{"compound": "Ge vacancy near the interface of HfO₂/SiO₂ on Si₀.₇₅Ge₀.₂₅(001) strained in-plane to Si", "system": "1.7 Å into Si₀.₇₅Ge₀.₂₅ from interface 4, lower (001) face of Si₀.₇₅Ge₀.₂₅ against SiO₂, site bonded to 4 Si", "method": "hybrid DFT (HSE06)", "remark": "one site in one model; one charge is only metastable; includes a wider rearrangement of the stack; the defect moves or rebonds away from this site; this method missed its lab check", "(0/-1) charge transition level above the VBM of Si₀.₇₅Ge₀.₂₅ [eV]": 1.28, "energy from the 0/-1 defect transition level up to the Si₀.₇₅Ge₀.₂₅ CBM [eV]": -0.36, "ε(0/-1) − E_VBM, a-HfO₂ [eV]": 4.77, "Ec − E(0/-1), amorphous HfO₂ [eV]": 0.78, "ε(0/-1) − E_VBM, a-SiO₂ [eV]": 5.34, "Ec − E(0/-1), amorphous SiO₂ [eV]": 2.13}
{"compound": "near-interface V_Si in the pseudomorphic Si/Si₀.₇₅Ge₀.₂₅(001) heterostructure", "system": "2.0 Å into the Si from interface 1, at a site bonded to 4 Si", "method": "hybrid DFT (HSE06)", "remark": "one site in one model; one charge is only metastable; a nearby site is lower; a lower state of another sort isn't counted; this method missed its lab check", "(+2/+1) charge transition level above the VBM of Si₀.₇₅Ge₀.₂₅ [eV]": -0.20, "energy from the +2/+1 defect transition level up to the Si₀.₇₅Ge₀.₂₅ CBM [eV]": 1.21, "thermodynamic transition level ε(+2/+1) relative to the Si valence band maximum [eV]": -0.04, "(+2/+1) charge transition level below the CBM of Si [eV]": 1.02, "(+1/0) charge transition level above the VBM of Si₀.₇₅Ge₀.₂₅ [eV]": -0.07, "energy from the +1/0 defect transition level up to the Si₀.₇₅Ge₀.₂₅ CBM [eV]": 1.08}
{"compound": "near-interface V_Ge in a SiO₂/Si₀.₇₅Ge₀.₂₅(110) stack (Si₀.₇₅Ge₀.₂₅ strained to the Si lattice)", "system": "2.8-Å depth into Si₀.₇₅Ge₀.₂₅ relative to interface 1, bonded to 4 Si atoms", "method": "hybrid DFT (HSE06)", "remark": "one site in one model; a metastable level; a nearby site is lower; a lower state of another sort isn't counted; this method missed its lab check", "(-1/-2) charge transition level above the VBM of Si₀.₇₅Ge₀.₂₅ [eV]": 0.82, "energy from the -1/-2 defect transition level up to the Si₀.₇₅Ge₀.₂₅ CBM [eV]": 0.08, "ε(-1/-2) − E_VBM, a-SiO₂ [eV]": 4.64, "Ec − E(-1/-2), amorphous SiO₂ [eV]": 2.84}